First-principles data

| crystal | system | method | remark | result |
|---|---|---|---|---|
| tin cluster containing 2 atoms, supported on molybdenum(110) | lowest form found, unreacted with the surface | GGA-PBEsol | the same calculation in r2SCAN+rVV10 missed its lab check; the program warned about an electronic state | binding energy per atom against free atoms (positive if bound) 4.83 eV |
| a 4-atom Nb cluster on monolayer MoS2 | lowest form found, unreacted with the surface | rev-vdW-DF2 | the same calculation in r2SCAN+rVV10 missed its lab check; rests on an intact structure that is metastable against reacting with the surface; the program warned about an electronic state | binding energy per atom against free atoms (positive if bound) 4.96 eV |
| Rh 2-atom cluster on α-cristobalite SiO$_2$(101) with 4.9 F per square nanometre | lowest form found, unreacted with the surface | HSE06+D3(BJ)//r2SCAN+rVV10 | the same calculation in r2SCAN+rVV10 missed its lab check; rests on an intact structure that is metastable against reacting with the surface; the flat form isn't level | binding energy per atom against free atoms (positive if bound) 1.16 eV |
| 3-atom Sb cluster on bare NiSi(010), in the setting Pnma, whose b is the shortest axis | lowest form found, including any reaction with the surface | RPBE | the same calculation in r2SCAN+rVV10 missed its lab check; it reacts with the surface, and a lower structure may well be missing; the thin slab distorts; the surface is metastable, as it has a lower form | binding energy per atom against free atoms (positive if bound) 3.01 eV |
| Pt_3 cluster on H-terminated 4H-SiC(0001) (one H per top-layer Si atom) | lowest form found, including any reaction with the surface | rev-vdW-DF2 | the same calculation in r2SCAN+rVV10 missed its lab check; it reacts with the surface, and a lower structure may well be missing; the program warned about an electronic state | binding energy per atom against free atoms (positive if bound) 4.97 eV |
| 6-atom tungsten nucleus on the surface of monolayer MoSe$_2$ | lowest form found, unreacted with the surface | HSE06+D3(BJ)//r2SCAN+rVV10 | the same calculation in r2SCAN+rVV10 missed its lab check | binding energy per atom against free atoms (positive if bound) 4.89 eV |
| a 2-atom Nb cluster on Si(111), with one H on each top Si atom | lowest form found, including any reaction with the surface | GGA-PBEsol | the same calculation in r2SCAN+rVV10 missed its lab check; it reacts with the surface, and a lower structure may well be missing; the program warned about an electronic state | binding energy per atom against free atoms (positive if bound) 5.41 eV |
| a 3-atom Pt cluster on Ta(110) | lowest form found, unreacted with the surface | GGA-PBEsol | the same calculation in r2SCAN+rVV10 missed its lab check; the program warned about an electronic state | binding energy per atom against free atoms (positive if bound) 7.65 eV |
| a 3-atom Pt cluster on bare TiN(100) | lowest form found, unreacted with the surface | GGA-PBEsol | the same calculation in r2SCAN+rVV10 missed its lab check; the program warned about an electronic state | binding energy per atom against free atoms (positive if bound) 5.15 eV |
| MgO(100)-supported Pt_4 cluster (bare support) | lowest form found, unreacted with the surface | GGA-PBEsol | the same calculation in r2SCAN+rVV10 missed its lab check; the program warned about an electronic state | binding energy per atom against free atoms (positive if bound) 4.18 eV |
| Pt 2-mer on clean Ge(100) reconstructed p(2×2) with buckled dimers | lowest form found, including any reaction with the surface | GGA-PBEsol | the same calculation in r2SCAN+rVV10 missed its lab check; may include a change of the surface itself; it reacts with the surface, and a lower structure may well be missing; the program warned about an electronic state | binding energy per atom against free atoms (positive if bound) 6.27 eV |
| adsorbed Ni4 cluster on the basal plane of monolayer 1T-HfS$_2$ | lowest form found, unreacted with the surface | rev-vdW-DF2 | the same calculation in r2SCAN+rVV10 missed its lab check; the program warned about an electronic state | binding energy per atom against free atoms (positive if bound) 4.08 eV |
| Ru4 adsorbed on clean wurtzite ZnO(10$\bar{1}$0) | lowest form found, unreacted with the surface | HSE06+D3(BJ)//r2SCAN+rVV10 | the same calculation in r2SCAN+rVV10 missed its lab check; the program warned about an electronic state | binding energy per atom against free atoms (positive if bound) 3.35 eV |
| a 4-atom W cluster on β-Si3N4(10-10) with 4.5 NH2 and 4.5 NH per nm² | lowest form found, unreacted with the surface | HSE06+D3(BJ)//r2SCAN+rVV10 | the same calculation in r2SCAN+rVV10 missed its lab check; rests on an intact structure that is metastable against reacting with the surface | binding energy per atom against free atoms (positive if bound) 4.29 eV; energy to split into adsorbed clusters of 2 and 2 atoms 4.81 eV |
| GaN(10$\bar{1}$0)-supported Sn_4 cluster (bare support) | lowest form found, unreacted with the surface | rev-vdW-DF2 | the same calculation in r2SCAN+rVV10 missed its lab check; the program warned about an electronic state | binding energy per atom against free atoms (positive if bound) 3.51 eV |